DFT results

We ran HSE06+D3 on monoclinic AuSCl (P2_1/c, #14) and found that its V/N is 24.0 Å³ per atom.
When tetragonal AgHg2BSe4(211) surface (I-4, #82) is calculated with r²SCAN+rVV10, the γ_surf is 0.40 J m-2.
We ran DFT (r2SCAN) on rhombohedral La3BiS6 (R-3, #148) and found that its crystal density is 4.56 g/cm³, its decomposition energy ΔEd (compound minus competing phases) is 45 meV/atom and its crystal binding energy relative to isolated atoms is 5.13 eV/atom.
We ran hybrid DFT (HSE06) on hexagonal Rb3Se2S (P-62m, #189) and found that its calculated E_gap is 1.89 eV.